r2SCAN+rVV10 gives triclinic C20H20Cl2CoN4O10 (P-1) a modulus of elasticity in shear of 7.9 GPa, an E of 21.0 GPa, a Poisson ratio (ν) of 0.33, a D_calc of 1.79 g/cc, a K of 14.5 GPa and an A^U of 9.0.
DFT-r2SCAN gives Sc3Ti (Imm2) a modulus of elasticity in shear of 35.1 GPa, an E of 88.8 GPa, a Poisson ratio (ν) of 0.26, a D_calc of 3.29 g/cc, a K of 62.7 GPa and an A^U of 0.19.
DFT-r2SCAN predicts that monoclinic PdSnP (P21/c) has a modulus of elasticity in shear of 48.5 GPa, an E of 127 GPa, a Poisson ratio (ν) of 0.31, a D_calc of 7.35 g/cc, a K of 106 GPa and an A^U of 2.4.
r2SCAN+rVV10 gives triclinic C32H28N4NiO8 (P-1) a modulus of elasticity in shear of 8.0 GPa, an E of 20.9 GPa, a Poisson ratio (ν) of 0.30, a D_calc of 1.54 g/cc, a K of 12.4 GPa and an A^U of 5.7.